{"compound": "PtIrSi2", "space_group": "No. 31", "system": "(100) surface plane, 5.3 Å thick", "method": "LDA", "density of states within about 0.4 eV of the Fermi level [states/eV per atom]": 0.423}
{"compound": "NbHfSe4", "system": "isolated sheet", "method": "MS2", "remark": "doubtful", "density of states within about 0.4 eV of the Fermi level [states/eV per atom]": 0.426}
{"compound": "ordered Sn0.25Ge0.75", "space_group": "No. 186", "system": "neutral tin-site vacancy (V_Sn), supercell of 32 atoms", "method": "PBE", "density of states within about 0.4 eV of the Fermi level [states/eV per atom]": 0.232}
{"compound": "Ti2ZrN3", "space_group": "No. 71", "system": "manganese incorporated on the titanium sublattice (Mn_Ti), 10% Mn-doped", "method": "r²SCAN", "density of states within about 0.4 eV of the Fermi level [states/eV per atom]": 0.373, "spin polarisation near the Fermi level [%]": -4.59, "net spin moment of the cell [μB]": 4.518, "largest spin moment on one atom [μB]": 4.132}
{"compound": "MgCNi3", "space_group": "No. 221", "method": "r²SCAN", "remark": "doubtful", "density of states within about 0.4 eV of the Fermi level [states/eV per atom]": 0.651}
{"compound": "Pd2Al3", "space_group": "C2/m", "system": "Au substituting for Pd, under -1.5% of biaxial strain in the (11-20) plane, 1 in 12", "method": "PBE", "density of states within about 0.4 eV of the Fermi level [states/eV per atom]": 0.238}
{"compound": "Sn2Cd2PbS5", "space_group": "No. 139", "method": "PBEsol", "density of states within about 0.4 eV of the Fermi level [states/eV per atom]": 0.064}
{"compound": "TiTaSi4", "space_group": "F222", "method": "PBE", "density of states within about 0.4 eV of the Fermi level [states/eV per atom]": 0.284}
{"compound": "MnCo2Ge", "space_group": "Fm-3m", "expt.": "ordered moment = 3.61 μB (for Mn, spin moment, neutron scattering)", "method": "PBE", "density of states within about 0.4 eV of the Fermi level [states/eV per atom]": 0.387, "spin polarisation near the Fermi level [%]": 69.73, "largest spin moment on one atom [μB]": 3.053}
{"compound": "AlAg", "space_group": "No. 10", "method": "PBE", "remark": "doubtful", "density of states within about 0.4 eV of the Fermi level [states/eV per atom]": 0.287}
{"compound": "HfAl2Ru3", "space_group": "P-3m1", "method": "PBEsol", "density of states within about 0.4 eV of the Fermi level [states/eV per atom]": 0.590, "shear modulus (Hill average) [GPa]": 102.3, "Young's modulus (Hill average) [GPa]": 265.2, "highest zone-centre vibration of the computed cell [cm⁻¹]": 322.4, "Drude plasma energy (mean over directions) [eV]": 4.473, "Drude plasma energy (in the basal plane) [eV]": 4.591}
{"compound": "ZrTiCrN3", "space_group": "No. 156", "system": "neutral titanium antisite on the zirconium site (Ti_Zr), supercell of 24 atoms", "method": "PBE", "density of states within about 0.4 eV of the Fermi level [states/eV per atom]": 0.419, "spin polarisation near the Fermi level [%]": -0.69, "net spin moment of the cell [μB]": 8.556, "largest spin moment on one atom [μB]": 2.329}